According to HSE06, K2MgH3F (Immm) (at 1.5 GPa) has a calculated min. direct gap of 5.159 eV.

At the WC level, rhombohedral AuGaS₂ (R-3m, no. 166) shows a calculated min. direct gap of 1.246 eV.

At the PBEsol level, rhombohedral KNa₂BiBr₆ (R3, no. 146) (+0.8% biaxial strain in the (0001) plane) shows a calculated min. direct gap of 3.661 eV.

At the DSH level, tetragonal K₂NaSbO₄ (I-4, no. 82) shows a calculated min. direct gap of 6.997 eV.

At the r2SCANh level, cubic CsKS (F-43m, no. 216) shows a calculated min. direct gap of 3.395 eV.

At the DD-RSH-CAM level, trigonal Ga₅AlSb₆ (P3m1, no. 156) shows a calculated min. direct gap of 0.802 eV.

According to DD-RSH-CAM, orthorhombic BeCd₄Se₃Te₂ (Imm2, no. 44) (at 3 GPa) has a calculated min. direct gap of 1.821 eV.

At the HSE06 level, tetragonal Pt₂SSe (P-4m2, no. 115) (-3% uniaxial strain along [110]) shows a calculated min. direct gap of 1.449 eV, an energy relative to the unstrained structure of 2.277 meV/atom and an applied uniaxial stress (σ > 0 for tension) of -1.167 GPa.

According to HSE06, orthorhombic Ti₃N₄ (Pnma, no. 62) has a calculated min. direct gap of 0.998 eV.

According to HISS, tetragonal Cs₄RbCuO₂Te (P4/mmm, no. 123) (+3.38% shear strain between [110] and [001]) has a calculated min. direct gap of 2.474 eV, an energy relative to the unstrained structure of 0.732 meV/atom and a shearing stress of 0.191 GPa.

According to DD-RSH-CAM, InNbO4 (F-43m) (on the lattice of YNbO4) has a calculated min. direct gap of 8.489 eV.

At the HSE06 level, tetragonal Zr₃Pt₄As₄ (I-42m, no. 121) shows a calculated min. direct gap of 1.011 eV.